Calculated properties

| compound | case | functional | remark | adsorption energy (negative if bound) [eV] |
|---|---|---|---|---|
| hydroxylated bixbyite In2O3(111) (3.4 bridging OH per nm²) with adsorbed H2S | molecular adsorption, coverage 0.56 nm⁻² | HSE06-D3//r2SCAN+rVV10 | not checked against measurements; at best metastable, as a reacted form is lower in r2SCAN+rVV10 | -0.66 |